Formula	Case	Method	Remark	Common logarithm of the reaction probability per surface collision from the gas phase at 300 °C, layer blocking not included
bond-breaking step HCOOH* → HCOO* + hydrogen adatom on ruthenium (0001) with a preadsorbed CO density of 9.8 nm⁻²	1.02 nm² surface supercell	harmonic transition-state theory on RPBE//rev-vdW-DF2	any barrier to entering the layer is left out	-11.6
decomposition of chemisorbed HI into hydrogen and iodine adatoms on Mo(110) pre-covered with 6.2 iodine atoms per nm²	1.12 nm² surface supercell	harmonic transition-state theory on r2SCAN+rVV10//rev-vdW-DF2	the same calculation in rev-vdW-DF2 missed its lab check on clean surfaces' barriers; any barrier to entering the layer is left out	-0.5